{"compound": "Cr4Mo2NbZrC4", "space_group": "I4mm, tetragonal", "system": "at a pressure of 5 GPa", "method": "DFT-r2SCAN", "a-axis lattice constant [angstrom]": 4.387, "lattice constant c [angstrom]": 14.09, "calculated density [g/cm3]": 7.740, "average distance from each atom to its closest neighbor [angstrom]": 2.001, "shortest Zr nearest-neighbour distance [angstrom]": 2.194, "first-shell Zr bond distance (max.) [angstrom]": 2.222}
{"compound": "Cd2Sn3ZnO6 (cadmium tin zinc oxide)", "space_group": "P4mm, tetragonal", "method": "r2SCAN+rVV10", "theoretical energy band gap [eV]": 1.00}
{"compound": "ZrTiCo2", "space_group": "Fm-3m", "method": "EAM (force field)", "bulk modulus B [GPa]": 137}
{"compound": "CoPdSi (cobalt palladium silicide)", "space_group": "P4/nmm, tetragonal", "system": "keeping the PdPtSi lattice", "method": "MS-B86bl", "theoretical energy band gap [eV]": 0.00}